Simulation summary

| Crystal | Space group | System | Method | Remark | Result |
|---|---|---|---|---|---|
| (101) surface of α-cristobalite SiO₂ with a single-silanol density of 4.9 nm⁻² | - | C atom (in a molecule with no bond to the surface; bonded to 3 H and N; one of 4 alike) of intact adsorbed W(NtBu)2(NMe2)2, adsorbed at a surface density of 0.61 × 10¹⁴ per cm² | PBEsol ΔSCF on r2SCAN+rVV10 geometries | not checked against measurements | C 1s core-level shift relative to C bonded to 3 H and N in gas-phase W(NtBu)2(NMe2)2 -0.06 eV |
| clean β-Si₃N₄(10-10) surface | - | C atom (bonded to H and 2 C; one of 5 alike) of intact adsorbed aniline, adsorbed at a surface density of 0.76 × 10¹⁴ per cm² | PBEsol ΔSCF on r2SCAN+rVV10 geometries | not checked against measurements; at best metastable, as a reacted form is lower; a bond of the surface opens; less sure, as electrons probably drifted into a level that the hole pulls down | C 1s BE shift vs. C bound to H and 2 C in aniline vapor, averaged over 5 such atoms 1.46 eV |
| initially bare Rh(111), after adsorbing 1.3 Br per nm² | - | 0.75 nm² cell | r2SCAN+rVV10 | its electronic state is in doubt; r2SCAN+rVV10's magnetism here may be an artefact | mean Bader charge before modification of surface Rh bonded to 1 Br of the added atoms -0.05 e; mean net atomic charge (Bader) after modification, surface Rh with 1 added Br neighbors 0.04 e; ⟨d(Rh–Rh)⟩ of the intact back bonds before modification for surface Rh bonded to 1 of the added Br atoms 2.668 Å; mean Rh–Rh back-bond length after modification, intact back bonds of surface Rh bonded to 1 added Br 2.693 Å |
| ordered AlSb₀.₇₅As₀.₂₅ | P-43m, No. 215 | Auᵢ, atomically ordered alloy | r2SCAN+rVV10 | a lower state may be missing | N_unpaired (q = +1) 0.0; N_unpaired (q = 0) 1; N_unpaired (q = -1) 0.0 |
| phosphorus-doped ZnSe (F-43m) with a dopant concentration of 3.4×10²⁰ atoms/cm³ (1.56% of the selenium replaced) | - | neutral dopants in a periodic supercell, undoped r2SCAN lattice parameters, without SOC | LAK on r2SCAN geometries | not checked against measurements | band velocity renormalization v/v_undoped at the Fermi surface (corrected for Brillouin-zone folding) 0.85; Fermi-surface spectral weight of the unfolded band 71 %; P-derived fraction of the band at the Fermi level EF 10 %; Fermi-surface band character from the original atom on the dopant site, before substitution 1.2 % |
| gaseous InFI2 | - | name: fluorodiiodoindium | G0W0@ωB97X-D3(BJ)//ωB97X-D3(BJ) | not checked against measurements | ionization energy of occupied level 8, counted from the highest, degenerate levels grouped 21.5 eV; ionization energy of occupied level 9, counted from the highest, degenerate levels grouped 26.1 eV; ionization energy of occupied level 10, counted from the highest, degenerate levels grouped 34.8 eV |
| first transition state in the aqueous cleavage of the Si-N bond of SiF2-NH in the ring SiF2NH(SiH2NH) (a cluster model of silicon nitride) by water | - | 3 further explicit waters, in pure water, associative path; at this point: Si-O forms | ωB97M-V/SMD//B3LYP-D4 | - | Si–N(leaving group) Wiberg bond index 0.75; IAO charge on the central Si atom 1.91 e; IAO charge on the leaving N -1.22 e; WBI(Si–O, forming) 0.17 |
| amorphous Ga-Zn mixed oxide with a molar Ga-to-Zn ratio of 2:1 | - | O atom (neighbours Ga at 1.83 Å (which has 3 O), Ga at 1.98 Å (5 O), Ga at 2.07 Å (5 O); 2.87 Å from the defect) at an O vacancy (charge 0; the missing O was bonded to 2 Ga and 1 Zn; nearest metals Ga at 1.5 Å, Ga at 1.6 Å, Zn at 1.6 Å, Zn at 3.7 Å and Ga at 3.8 Å) | LAK on r2SCAN geometries | such values missed their lab check; a learned potential made the glass | C_Q (e²qQ/h) of ¹⁷O 3.41 MHz; ηQ 0.53 |
| the reaction Mo(PF3)6(g) + 2/3 Si3H8(g) → MoSi2(s) + 6 PF3(g) + 8/3 H2(g) | - | - | RPBE//rev-vdW-DF2 | this method missed its lab check, putting depositions too far uphill | ΔG at 200 °C with each gas at 1 bar -5.06 eV; ΔG at 300 °C with each gas at 1 bar -6.07 eV; ΔG at 400 °C with each gas at 1 bar -7.06 eV |
| a 4-atom Sn cluster on bare RuO2(110) | - | lowest form found, unreacted with the surface | DFT-PBEsol | the same calculation in r2SCAN+rVV10 missed its lab check; the program warned about an electronic state; the slab's magnetism may be an artefact | Eb/n relative to isolated gas-phase atoms (positive = bound) 4.03 eV |
| amorphous InGaZnO₄ with a low mass density of 5.53 g cm⁻³ | - | O atom (neighbours Ga at 1.90 Å (which has 4 O), Zn at 1.96 Å (5 O), In at 2.07 Å (4 O); 2.66 Å from the defect) at an O vacancy (charge 0; the missing O was bonded to 4 In; nearest metals In at 2.0 Å, In at 2.1 Å, In at 2.5 Å, In at 2.5 Å and Ga at 3.5 Å) | r2SCAN with half a core hole | such values missed their lab check; a learned potential made the glass | ΔE_onset (O K-edge XAS, relative to the same atom without the defect) -0.88 eV; centre-of-gravity shift of the O K-edge absorption spectrum with respect to the same atom in the defect-free cell -0.32 eV |
| wurtzite aluminum nitride | - | V(Al)–Zn(Al) pair, charge -1, spin 3/2, about Cs symmetry, nucleus: N with 3 Al at 1.86 to 1.89 Å, 3.49 Å from the atom with the most spin, mean of 2 alike | DFT-HSE06 | - | principal component of A(¹⁴N) with the smallest absolute value -1.55 MHz; nitrogen-14 hyperfine interaction tensor eigenvalue with the middle absolute value -1.58 MHz; principal ¹⁴N hyperfine coupling constant of largest magnitude 33.2 MHz; core-polarization contribution to the ¹⁴N isotropic hyperfine coupling constant -11.5 MHz |
| the reaction Ru(chd)(CO)* → Ru(CO)* + chd* on Ru(0001) | - | chd: 1,3-cyclohexadiene | harmonic transition-state theory on optB88-vdW//rev-vdW-DF2 | the same calculation in rev-vdW-DF2 missed its lab check on barriers; an adsorbate's ring lies on the surface, and has nearly left its metal; close to its periodic image, so may depend on the cell's size; DFT didn't follow the whole path | log10 of the forward rate constant in s⁻¹ at 200 °C 4.8; log10 of the forward rate constant in s⁻¹ at 300 °C 6.2; log10 of the forward rate constant in s⁻¹ at 400 °C 7.2 |
| amorphous phase of CaMgSi₂O₆ | - | reaction Si-O + NH3 → Si-NH2 + H-O of one molecule with one Si-O bond, at one 1.65 Å bond picked for a low product, with the attacked Si bonded to 4 O, and the leaving O to 1 Si and 2 Mg at angles of 113° and 125° to the bond, with the molecule beside it, before it reacts | r2SCAN+rVV10 | a learned potential made the glass; other bonds change too | QTAIM charge of the attacked Si center 3.22 e; leaving O Bader charge -1.64 e; atoms-in-molecules (AIM) net charge of the molecule's nitrogen -1.25 e; net Bader charge on the transferring H 0.41 e |
| Br₂-induced oxidation in water of the In–P linkage in an In(OH)₂(H₂O)–PH₂ cluster representing InP | - | multistep oxidation in 1 M etchant with 3 extra explicit solvent waters | ωB97M-V/C-PCM//B3LYP-D4 | this method missed its lab check; no saddle was found, so a constrained structure stands in for it; includes the metal's uptake of water; the metal may hold too few waters | Gibbs energy of TS-1 relative to the free reactants, P-Br forms and Br-Br breaks, at 25 °C -6.5 kJ mol⁻¹ |
| zinc blende indium arsenide | - | Nb(In), charge state +1, 1 unpaired electron, free-carrier scattering neglected, defect concentration 1 × 10²⁰ cm⁻³, T = 300 K, RTA | HSE06 (partly with r2SCAN force constants) + T-matrix and Boltzmann transport | the same calculation in r2SCAN missed its lab check on dopants that give free carriers; the defect's scattering is probably a little low; leaves out scattering by the defect's spin or reorientation; from a small supercell, whose images affect the defect strongly | upper cutoff frequency for 50% of the cumulative phonon thermal conductivity 0.98 THz; cutoff phonon mean free path for 50% accumulation of κ_lat 370 nm |